r²SCAN predicts that orthorhombic Zr<sub>2</sub>IrPt (No. 26) has an unscreened Drude plasma energy of 3.35 eV, a lowest principal unscreened plasma frequency of 3.01 eV, a lowest plasmon energy of 13.72 eV, an absorptance averaged over the solar spectrum in the opaque limit of 46 %, a T<sub>lum</sub> (film thickness 10 nm) of 22 % and a hyperbolic window width of 0.00 eV.